PET-OMAD-S (machine-learned potential) gives TiW2Al6 (C222, no. 21) a volume per atom of 15.5 Å³ per atom.

DFT (PBEsol) predicts that Ti3PtO (Pm-3m, no. 221) has a density ρ of 8.907 g/cm³, a nearest-neighbor distance averaged over all atoms of 2.189 angstrom, a lattice parameter a of 4.044 angstrom and an average nearest-neighbor distance at the 12-coordinate Pt site of 2.859 angstrom.

PET-OMat-S (machine-learned potential) predicts that Sc4RhCo2Zn (R-3m, no. 166) has a single-crystal elastic constant C44 of 48.22 GPa, a Poisson's ratio (Voigt–Reuss–Hill average) of 0.307, a v_L (polycrystal) of 5.327 km s⁻¹, an aggregate shear-wave velocity V_S of 2.813 km s⁻¹ and a Debye temperature derived from elastic moduli of 367.7 K.

MACE-MPA-0+D3(BJ) (machine-learned potential) predicts that Hf2Zr2S7Se (P3m1) (+2% uniaxial strain along [0001]) has a volume per atom of 22.6 Å³ per atom.

MACE-MPA-0 (machine-learned potential) predicts that Nb2Co7 (C2/m) has an enthalpy of formation of -0.12 eV/atom.

WC predicts that Cu2GaScS4 (I-4, no. 82) has a m_e* of 0.80 m_e.

DFT (r2SCAN) gives Ta4CrW3N4 (I4mm, no. 107) ((001) in-plane biaxial strain of -1.5%) a volume per atom of 11.9 Å³ per atom.

GW (G0W0 from HSE06) predicts that Ba2AgLiTe2F2 (P-4m2, no. 115) (under +2.25% shear between [001] and [100]) has a calculated E_g^dir of 3.513 eV and a median ħω of optical transitions of 6.425 eV.

TPSS gives In2B2As3Sb (Fmm2, no. 42) (at p = 2 GPa) a density of states N(E) averaged over approximately E_F ± 0.2 eV of 0.071 states/eV per atom.

DFT (PBEsol) predicts that BaSrCeFeO6 (F-43m, no. 216) has a volume per atom of 13.5 Å³ per atom.

TM gives PtAuAg10 (Cm, no. 8) a density of states N(E) averaged over approximately E_F ± 0.4 eV of 0.296 states/eV per atom.

hybrid DFT (HSE06) predicts that Fr2PdF6 (Fm-3m) has an absorption edge at α = 10 μm⁻¹ of 5.907 eV, an optical reflectance for 589 nm light of 4.956 %, a n at 589 nm of 1.573, an extinction coefficient k at 589 nm of 0.000, a n at 193 nm of 1.587 and an extinction coefficient k at 193 nm of 0.873.

DFT-LDA gives LiGa3 (Cmmm, no. 65) (in the unit cell of ZnGa3) a density of states N(E) averaged over approximately E_F ± 0.2 eV of 0.335 states/eV per atom and an average Fermi velocity of 11.64 10⁵ m/s.

DFT (r2SCAN) predicts that Zr3PO (R-3, no. 148) has a volume per atom of 17.4 Å³ per atom.

DFT-LDA predicts that CrPt (P4/mmm, no. 123) (-1% uniaxial strain parallel to [001]) has a calculated bandgap of 0.00 eV.

DFT (r2SCAN) predicts that Mg3S2Te (P-3m1, no. 164) (-1% uniaxial strain parallel to [11-20]) has an elastic strain energy of 0.758 meV per atom and a σ_uniaxial (tensile > 0) of -1.172 GPa.

DFT (PBEsol) gives LiTmS2 (R-3m) an enthalpy of formation of -1.72 eV/atom.

PET-MAD-S 1.6 (machine-learned potential) predicts that V3Se (I-42m, no. 121) (+3% uniaxial strain parallel to [001]) has an elastic strain energy of 7.439 meV per atom and a σ_uniaxial (tensile > 0) of 5.721 GPa.

DFT (PBEsol) gives NaFeAlH6 (P312) (+1.5% biaxial strain in the (0001) plane) (remark: doubtful) a hole effective mass (harmonic mean over directions) of 7.242 m_e.

HSE12s+SOC gives CoAu3Sn4 (P-3m1) (remark: doubtful: the run may have ended in a false, metastable or unconverged electronic or spin state) a density of states N(E) averaged over approximately E_F ± 0.2 eV of 0.360 states/eV per atom.

DFT (PBEsol) predicts that La2AgAuIn4 (Amm2, no. 38) has an enthalpy of formation of -0.54 eV/atom.

hybrid DFT (HSE06) gives Co2Mn (I4/mcm) a net magnetization of 1.16 Bohr magnetons per atom.

sX-LDA gives ThCuPO (P4/nmm, no. 129) a calculated bandgap of 0.00 eV.

optB88-vdW predicts that Cd3S2Te (Cm) (P1 order) (remark: doubtful: it includes the strain energy of another functional's geometry) has an energy relative to the ordered Imm2 structure of 11.31 meV per atom.